Computed values

| Crystal | Space group | Functional | Remark | Result |
|---|---|---|---|---|
| Pd2Cu5Zn | #55 | r2SCAN | - | unscreened free-electron (Drude) plasma energy 5.97 eV; smallest principal value of unscreened ħω_p 5.90 eV; localized surface plasmon resonance quality factor −ε_1/ε_2 at 633 nm 0.91; opaque-surface solar absorptance α_sol 30 %; visible transmittance T_vis at a film thickness of 10 nm 30 %; hyperbolic spectral bandwidth Δ(ħω) 0.00 eV |
| RbH5 | #12 | r2SCAN | - | effective electron mass at 13° to the [10−1] direction 0.25 mₑ; effective mass of electrons along the crystallographic b axis 0.86 mₑ; effective electron mass at 18° to the [101] direction 1.5 mₑ |
| K2LiAsI6 | R-3 | r2SCAN+rVV10 | - | electric field gradient (EFG) V_zz at potassium nuclei 1.03 ×10²¹ V/m²; EFG asymmetry (K) 0.00; magnitude of e²qQ/h at the K site 1.50 MHz; highest NQR transition frequency for K 0.752 MHz; electric field gradient (EFG) V_zz at lithium nuclei 0.01 ×10²¹ V/m²; EFG asymmetry (Li) 0.00 |
| Sr2ZnSnSe5 | Cmc21 | r2SCAN+rVV10 | - | average electron effective mass 0.18 mₑ |
| Ti3SeBr4Cl3 | #143 | r2SCAN+U+rVV10 | - | effective valence band density of states (300 K) 4e+20 per cm³; splitting between the top valence band and the next same-spin band 0.01 eV; ΔE to VB top of opposite spin 1.08 eV |
| Sr6N2Te3 | #167 | r2SCAN+rVV10 | - | enthalpy of formation -1.52 eV atom⁻¹ |
| ErRuGe | #62 | r2SCAN | metallic, and in good metals electrons carry most of the heat | Pugh ratio (K/G) 2.63; longitudinal wave speed c_L 4.48 km/s; v_t 2.25 km/s; v_m 2.53 km/s; Debye temperature 286 K; κ_min 0.72 W m⁻¹ K⁻¹ |
| SrSbAsO6 | #149 | r2SCAN | - | nearest-neighbour As–O distance 1.85 Å; nearest-neighbour Sb–O distance 1.99 Å; nearest-neighbour Sr–O distance 2.54 Å |